{"compound": "amorphous HfO2 with a largely disordered TaZn overlayer", "method": "DFT-r2SCAN", "remark": "a learned potential made the glass; this method failed its lab check", "effective work function [eV]": 3.743}
{"compound": "I4/m Nb5Se4(110) on Fm-3m SrS(100)", "method": "r²SCAN+rVV10 with HSE06 band edges", "remark": "this method failed a lab check: a barrier's change between two metals on one substrate", "electron barrier [eV]": 1.11, "hole barrier [eV]": 2.31}
{"compound": "amorphous Lu2Zr2O7/SiGe", "method": "dielectric-dependent PBE0", "remark": "a learned potential made the glass; this method failed its lab check", "calculated insulator gap [eV]": 5.848}
{"compound": "amorphous Al2O3 with a largely disordered Al3Ru overlayer, interfacial oxygen 7 nm⁻²", "method": "DFT-r2SCAN", "remark": "a learned potential made the glass; this method failed its lab check", "effective work function [eV]": 3.565}
{"compound": "Pnma CoB(210) on Pnma MoO3(100)", "method": "r²SCAN+rVV10", "remark": "this method failed a lab check: work of separation", "work of separation [J/m²]": 1.09}
{"compound": "amorphous Ti0.6Si0.4O1.45N0.36 on InP", "method": "r²SCAN with hybrid band edges", "remark": "a learned potential made the glass; this method failed its lab check", "electron barrier [eV]": 1.77, "hole barrier [eV]": 1.621}
{"compound": "C2/m Ni3Sn4(20-1) on a Fm-3m PrH2(111) substrate", "method": "r²SCAN+rVV10", "work of separation [J/m²]": 1.96, "shortest distance across [Å]": 1.63, "contact potential [eV]": 1.56}
{"compound": "P6/mmm ZrB2(0001)/P-6m2 InSe(0001) contact", "method": "r²SCAN+rVV10 with HSE06 band edges", "remark": "this method failed a lab check: a barrier's change between two metals on one substrate", "electron barrier [eV]": 0.51, "hole barrier [eV]": 0.59}
{"compound": "amorphous HfO2 with a crystalline MoWN2 overlayer", "method": "r²SCAN with HSE06 band edges", "remark": "a learned potential made the glass; doubtful", "hole barrier [eV]": 3.601}
{"compound": "amorphous HfO2 with a crystalline TcW overlayer", "method": "DFT-r2SCAN", "remark": "a learned potential made the glass; this method failed its lab check", "effective work function [eV]": 4.164}
{"compound": "bilayer PdS2", "method": "r²SCAN+rVV10", "remark": "this method failed a lab check: work of separation", "work of separation [J/m²]": 0.407}
{"compound": "Cmcm ZrSi2(010) on an I-43d Bi4Ge3O12(100) substrate", "method": "r²SCAN+rVV10", "remark": "this method failed a lab check: work of separation", "work of separation [J/m²]": 2.26}